DFT results

With r²SCAN molecular dynamics, we obtain for one impact of a neutral 25 eV Ar atom on bare (001)-oriented monoclinic HfO2, reconstructed (normal-incidence trajectory, lateral offset 1.65 Å from O (0.1 Å below top) and 1.17 Å from O (1.7 Å below top), T = 0 K, depths from the top host atom (positive into the slab)) (remark: one trajectory, not a mean) a depth of the impinging particle after 1.2 fs of simulation time of -2.87 Å, a depth of the impinging particle after 7.1 fs of simulation time of -2.22 Å, a depth of the impinging particle after 13 fs of simulation time of -1.57 Å, a depth of the impinging particle after 19 fs of simulation time of -0.94 Å, a depth of the impinging particle after 25.2 fs of simulation time of -0.32 Å and a depth of the impinging particle after 31.8 fs of simulation time of 0.27 Å. With r²SCAN molecular dynamics, we obtain for one impact of a neutral 15 eV Ar atom on Si(100)-(2×1), with one Br on each dimer atom (incident along the normal, aimed at a point 0.1 Å from the middle of the widest gap between the top atoms, on a line that passes 1.90 Å from Si 1.2 Å below the top and 0.15 Å from Si 2.5 Å below the top, slab at 0 K, depths below the host's highest atom, negative above it) (remark: one trajectory, not a mean) a depth of the impinging particle after 781.5 fs of simulation time of -5.55 Å.